| compound | symmetry | functional | result |
|---|---|---|---|
| La2Te2S | Ibam | r2SCAN+rVV10 | field gradient Vzz (La) -9.53 ×10²¹ V/m²; field gradient's asymmetry (La) 0.33; quadrupole coupling size (La) 47.5 MHz; highest NQR line (La) 10.1 MHz; field gradient Vzz (Te) -6.28 ×10²¹ V/m²; field gradient's asymmetry (Te) 0.53 |
| K6HBr5 | C2/m | r2SCAN+rVV10 | field gradient Vzz (H) 0.00 ×10²¹ V/m² |
| magnesium palladium phosphide MgPdP | P-62m | r²SCAN | field gradient Vzz (Mg) 0.23 ×10²¹ V/m²; field gradient's asymmetry (Mg) 0.39; quadrupole coupling size (Mg) 1.12 MHz; highest NQR line (Mg) 0.327 MHz |
| Fr2NbBr4Cl2 | I4/mmm | r2SCAN+rVV10 | field gradient Vzz (Br) 18.3 ×10²¹ V/m²; field gradient's asymmetry (Br) 0.49; quadrupole coupling size (Br) 136 MHz; highest NQR line (Br) 70.9 MHz; field gradient Vzz (Cl) 5.72 ×10²¹ V/m²; field gradient's asymmetry (Cl) 0.00 |
| potassium cadmium plutonium chloride KCdPuCl6 | P-31c | r2SCAN+U | field gradient Vzz (Cl) -5.74 ×10²¹ V/m²; field gradient's asymmetry (Cl) 0.64; quadrupole coupling size (Cl) 11.3 MHz; highest NQR line (Cl) 6.04 MHz |
| MnAs2O6 | P-31m | r2SCAN+U | field gradient Vzz (Mn) -1.82 ×10²¹ V/m²; field gradient's asymmetry (Mn) 0.00; quadrupole coupling size (Mn) 14.5 MHz; highest NQR line (Mn) 4.35 MHz; field gradient Vzz (As) 1.85 ×10²¹ V/m²; field gradient's asymmetry (As) 0.00 |
| sodium strontium zirconium oxide Na2Sr3ZrO6 | C2/m | r²SCAN | field gradient Vzz (Na) 1.03 ×10²¹ V/m²; field gradient's asymmetry (Na) 0.07; quadrupole coupling size (Na) 2.59 MHz; highest NQR line (Na) 1.30 MHz; field gradient Vzz (Zr) -1.03 ×10²¹ V/m²; field gradient's asymmetry (Zr) 0.56 |
| NaAgZnF4 | Imma | r²SCAN | field gradient Vzz (Na) -1.19 ×10²¹ V/m²; field gradient's asymmetry (Na) 0.86; quadrupole coupling size (Na) 3.00 MHz; highest NQR line (Na) 1.67 MHz; field gradient Vzz (Ag) 3.44 ×10²¹ V/m²; field gradient's asymmetry (Ag) 0.19 |